Relaxed structures from a DFT study of these cases:
- interstitial B in WN (Pm-3m)
- a neutral N vacancy in WN (Pm-3m)
- B trapped at a vacancy of N in WN (Pm-3m); B next to 6 W
- a neutral W vacancy in WN (Pm-3m)
- B trapped at a vacancy of W in WN (Pm-3m)
- B migration by the interstitial mechanism in WN (Pm-3m)

They can include metastable forms, forms that only their symmetry keeps from distorting, and reference structures, such as a clean host or a free molecule. Many lattices were held, and may come from another functional. Learned potentials proposed many of the starting structures, and made any amorphous part.

A supercell (1 B, 48 N and 48 W atoms), relaxed in r2SCAN:
97
Lattice="8.2168 0 8.2168 0 8.2168 8.2168 -8.2168 0 8.2168" pbc="T T T"
N -2.059 0.001 4.108
N -0.012 2.056 4.116
W 2.052 2.056 4.206
N -4.11 0.001 6.159
N -0.003 0.001 6.165
N 4.106 0.001 6.165
W -0.008 2.053 6.165
N -0.003 4.11 6.165
W 2.049 4.115 6.165
N -2.054 0.001 8.216
N 2.052 0.002 8.215
N 6.158 0.001 8.216
N -4.101 2.056 8.207
W -2.049 2.056 8.21
N -0.002 2.055 8.215
W 2.052 2.056 8.217
N 4.106 2.056 8.215
W 6.152 2.056 8.21
N -2.054 4.11 8.216
N 2.052 4.109 8.215
N -0.003 6.162 8.216
W 2.052 6.156 8.21
N -0.002 0.001 10.27
W 2.049 0.007 10.27
N 4.106 0.002 10.27
B -6.165 2.056 10.27
W -4.014 2.053 10.27
W 0.004 2.059 10.27
W 4.1 2.053 10.27
W 8.118 2.058 10.27
N -4.102 4.119 10.27
W -2.058 4.116 10.27
N -0.002 4.11 10.27
W 2.055 4.104 10.27
N 4.106 4.11 10.27
W 6.155 4.116 10.27
W -0.008 6.159 10.27
W 2.049 8.122 10.27
W -2.055 8.212 10.27
N -0.011 8.209 10.269
N -2.054 0.001 12.325
N 2.052 0.002 12.325
N -4.101 2.055 12.333
W -2.049 2.056 12.33
N -0.002 2.056 12.325
W 2.052 2.056 12.323
N 4.106 2.056 12.325
W 6.153 2.056 12.33
N -6.165 4.12 12.332
N -2.054 4.11 12.325
N 2.052 4.11 12.325
N 6.158 4.11 12.324
N -4.11 6.167 12.324
W -2.056 6.164 12.336
N -0.003 6.162 12.324
W 2.052 6.156 12.33
N 4.106 6.161 12.325
W 6.16 6.164 12.336
N 2.053 8.209 12.333
N -0.003 0.001 14.376
W -4.105 2.059 14.382
W -0.008 2.052 14.375
W 4.112 2.059 14.375
N -4.11 4.11 14.381
W -2.053 4.12 14.378
N -0.002 4.11 14.376
W 2.049 4.115 14.375
N 4.106 4.11 14.376
W 6.164 4.12 14.378
W -4.1 6.161 14.378
W -0.013 6.167 14.378
W 4.117 6.161 14.378
W 8.204 6.167 14.378
W -6.162 8.213 14.375
W -2.06 8.208 14.378
W 2.055 8.212 14.382
W 6.157 8.208 14.378
W 2.052 2.055 16.334
N -0.012 2.055 16.424
N -2.059 4.11 16.432
N 2.053 4.119 16.424
N -4.11 6.162 16.432
W -2.057 6.164 16.421
N -0.003 6.167 16.432
W 2.052 6.172 16.427
N 4.106 6.167 16.432
W 6.16 6.164 16.421
N -6.164 8.209 16.424
N -0.011 4.118 18.487
W 2.055 4.206 18.487
W -4.105 6.165 18.487
W -0.008 6.163 18.487
W 4.112 6.169 18.487
N -4.101 8.21 18.487
W -2.052 8.212 18.487
N -0.003 6.167 20.541
W 2.052 6.172 20.547

A supercell (1 B, 47 N and 48 W atoms), relaxed in r2SCAN:
96
Lattice="8.2168 0 8.2168 0 8.2168 8.2168 -8.2168 0 8.2168" pbc="T T T"
N -2.044 0.001 4.099
N -0.012 2.051 4.11
W 2.042 2.043 4.204
N -4.107 0 6.157
N 0 0.001 6.16
N 4.11 0 6.169
W -4.106 2.056 6.161
W -0.005 2.058 6.171
N 0 4.11 6.169
N -2.051 0 8.218
N 6.173 0.001 8.227
N -4.104 2.05 8.21
W -2.053 2.054 8.209
N -0.003 2.052 8.218
W 2.052 2.052 8.212
N 4.108 2.051 8.216
W 6.16 2.051 8.23
N -2.05 4.112 8.218
N 2.052 4.108 8.216
W -2.044 6.173 8.236
N 0.001 6.173 8.227
W 2.05 6.16 8.23
W 2.044 0.006 10.271
W 6.102 0.005 10.271
B -6.19 2.026 10.271
W 0.006 2.041 10.271
W -4.034 2.059 10.271
W 4.115 2.054 10.271
W 8.101 2.141 10.272
N -4.104 4.112 10.268
W -2.062 4.129 10.271
N -0.002 4.101 10.271
W 2.053 4.115 10.271
N 4.104 4.104 10.27
W 6.14 4.108 10.271
W 0.005 6.102 10.271
W 4.108 6.138 10.271
W -4.088 6.152 10.271
W 2.141 8.101 10.271
N -2.051 0 12.325
N -4.103 2.047 12.332
W -2.053 2.054 12.334
N -0.003 2.053 12.325
W 2.052 2.052 12.33
N 4.108 2.051 12.326
W 6.16 2.05 12.312
N -6.171 4.114 12.331
N -2.051 4.111 12.324
N 2.051 4.108 12.326
N 6.159 4.109 12.327
W -6.163 6.164 12.334
N -4.106 6.166 12.324
W -2.045 6.172 12.307
N 0.001 6.172 12.316
W 2.05 6.161 12.312
N 4.109 6.159 12.327
W 6.163 6.163 12.346
N 2.052 8.205 12.326
N 0 0.001 14.383
W -4.106 2.056 14.381
W -0.005 2.058 14.372
W -6.159 4.111 14.381
N -4.107 4.11 14.379
W -2.053 4.12 14.378
N 0 4.11 14.373
W 2.058 4.111 14.378
N 4.11 4.11 14.379
W 6.164 4.12 14.381
W -4.098 6.167 14.378
W -0.011 6.161 14.382
W 4.119 6.167 14.381
W 8.206 6.162 14.377
W -6.161 8.212 14.372
W -2.054 8.206 14.382
W 2.055 8.211 14.387
W 6.163 8.206 14.377
W 2.044 2.043 16.338
N -0.011 2.053 16.433
N -2.059 4.109 16.432
N 2.05 4.113 16.426
N -4.108 6.159 16.432
W -2.054 6.163 16.414
N 0 6.166 16.435
W 2.054 6.164 16.425
N 4.111 6.166 16.435
N -6.167 8.204 16.433
N 2.052 8.214 16.435
N -0.016 4.128 18.489
W 2.057 4.182 18.487
W -0.006 6.176 18.488
N -4.091 8.201 18.491
W -2.044 8.211 18.488
N -0.001 8.216 18.487
N 4.102 8.214 18.488
N -0.001 6.166 20.541
N 2.053 8.214 20.541

A supercell (1 B, 48 N and 47 W atoms), relaxed in r2SCAN:
96
Lattice="8.2168 0 8.2168 0 8.2168 8.2168 -8.2168 0 8.2168" pbc="T T T"
N -0.011 0.009 2.049
W -0.011 1.94 2.075
N -2.075 0.001 4.111
N 2.062 0.008 4.133
N -0.005 2.032 4.114
W 2.036 1.953 4.126
W -2.043 2.053 4.1
N -0.005 0.002 6.186
W 4.106 2.011 6.18
W 0.007 2.083 6.153
N -0.004 4.109 6.165
W 0.018 6.13 6.166
N -5.94 0.001 8.203
N 2.062 0.004 8.24
W -2.008 2.046 8.22
W 6.149 2.035 8.218
N 0.002 2.061 8.218
W 2.057 2.073 8.22
N 4.103 2.061 8.223
N -2.067 4.095 8.219
N 2.063 4.104 8.219
W 2.046 6.117 8.17
W -2.044 6.174 8.22
N 0.018 6.199 8.22
N -4.163 1.774 8.271
B -4.72 0.448 8.825
N -4.107 0.001 10.05
W -2.028 0.003 10.293
N 0.011 0.003 10.254
N 4.09 0.003 10.262
W 0.005 2.046 10.275
W 4.102 2.101 10.269
W -6.231 4.052 10.321
N -4.112 4.115 10.256
W -1.988 4.103 10.27
N 0.006 4.126 10.261
N 4.106 4.109 10.261
W 2.009 4.168 10.295
W -4.115 6.128 10.267
W 4.157 6.113 10.275
W -0.007 6.295 10.274
W -4.045 2.172 10.389
N -2.056 0.002 12.319
N 2.069 0.003 12.315
W -2.046 2.066 12.31
N -0.001 2.058 12.325
W 2.052 2.072 12.321
N 4.109 2.061 12.32
N -6.16 4.095 12.329
N -2.044 4.111 12.329
N 2.063 4.129 12.32
N 6.16 4.11 12.329
W -6.158 6.153 12.321
N -4.105 6.151 12.317
W -2.039 6.165 12.31
N 0.001 6.188 12.325
N 4.104 6.202 12.307
W 2.05 6.278 12.341
N -4.111 2.025 12.351
W 2.005 0.004 14.335
W 4.107 2.019 14.325
W 2.083 4.104 14.335
N -4.104 8.213 14.349
N 0.004 0.002 14.38
W 0.015 2.091 14.366
W -6.129 4.109 14.36
N -4.108 4.1 14.372
W -2.084 4.108 14.388
N -0.003 4.112 14.371
N 4.106 4.095 14.391
W 6.133 4.099 14.384
W 0.015 6.137 14.371
W -4.101 6.186 14.364
W 4.106 6.199 14.374
W -2.026 8.215 14.38
W 2.009 8.215 14.441
N 4.112 8.213 14.395
N -0.028 2.027 16.436
W 1.929 2.172 16.37
N -2.049 4.099 16.433
N 2.068 4.122 16.439
N -4.104 6.149 16.427
N 0.007 6.15 16.433
N 4.115 6.148 16.43
W -2.048 6.161 16.428
W 2.062 6.159 16.436
N -2.029 8.213 16.43
N 6.147 8.212 16.429
W -2.015 4.111 18.48
N -0.005 4.098 18.484
W 0.002 6.177 18.486
W 2.077 8.215 18.492
W 6.088 8.214 18.498
W -2.062 6.155 20.523
N -0.003 6.158 20.544
W -2.022 8.211 22.588

A supercell (1 B, 48 N and 47 W atoms), relaxed in r2SCAN:
96
Lattice="8.2168 0 8.2168 0 8.2168 8.2168 -8.2168 0 8.2168" pbc="T T T"
N -0.021 0.001 2.058
W -0.019 1.938 2.061
N -2.079 -0.001 4.116
N 2.054 0.001 4.141
N -0.002 2.036 4.111
W 2.052 1.953 4.133
W -2.045 2.051 4.104
W -4.11 2.035 6.146
N -4.111 0.001 6.166
W -2.036 0.004 6.167
N -0.009 0.001 6.189
N 4.113 0.001 6.178
W 4.1 2.021 6.155
W 0.003 2.077 6.156
N 0 4.109 6.16
W 0.01 6.139 6.168
N -2.059 0.001 8.22
N 6.147 0.001 8.21
W 6.176 2.041 8.225
N -4.083 2.105 8.187
W -2.042 2.055 8.217
N 0.007 2.067 8.219
W 2.062 2.059 8.223
N 4.115 2.062 8.212
N -2.044 4.116 8.216
N 2.056 4.083 8.22
W 2.048 6.065 8.17
W -2.048 6.176 8.223
N 0.012 6.183 8.221
B -5.21 0.266 9.315
W -2.053 0.004 10.281
N -0.014 0.001 10.265
W 2.062 0.001 10.284
W 6.088 -0.001 10.278
W -0.001 2.045 10.271
W -4.101 2.13 10.26
W 4.102 2.083 10.266
W -6.221 4.071 10.31
N -4.113 4.114 10.274
W -2.002 4.119 10.265
N 0 4.122 10.272
N 4.104 4.088 10.268
W 1.997 4.156 10.309
W -4.115 6.125 10.273
W 4.158 6.064 10.271
W -0.021 6.277 10.276
N -2.067 0.004 12.315
N 2.059 0.002 12.337
N -4.114 2.036 12.307
W -2.062 2.064 12.322
N -0.002 2.059 12.326
W 2.057 2.065 12.325
N 4.107 2.066 12.317
N -6.165 4.096 12.326
N -2.055 4.108 12.325
N 2.052 4.125 12.323
N 6.165 4.109 12.325
W -6.163 6.152 12.325
N -4.11 6.154 12.326
W -2.046 6.164 12.317
N -0.004 6.183 12.328
N 4.102 6.185 12.312
W 6.153 6.158 12.315
W 2.048 6.265 12.352
W -6.136 4.107 14.348
W 2.08 4.118 14.342
W -2.025 0.002 14.37
N 0.01 0.004 14.392
W 2.026 0.005 14.359
W 0.005 2.084 14.377
N -4.107 4.103 14.371
W -2.077 4.104 14.384
N -0.001 4.109 14.378
N 4.109 4.117 14.368
W 6.142 4.116 14.381
W 0.008 6.142 14.375
W -4.111 6.186 14.373
W 4.101 6.197 14.375
W 2.018 8.216 14.441
N 0.016 2.04 16.439
W 2.051 2.13 16.426
N -2.047 4.103 16.432
N 2.05 4.121 16.437
N -4.112 6.137 16.436
W 2.057 6.149 16.439
W -2.055 6.165 16.435
N -0.002 6.154 16.436
N 4.11 6.152 16.433
N -6.04 8.19 16.464
N 2.053 8.214 16.464
N -4.145 8.188 18.369
W -2.008 4.108 18.482
N -0.003 4.097 18.49
W 0.002 6.172 18.489
N 4.08 8.213 18.488
N -0.006 6.164 20.547
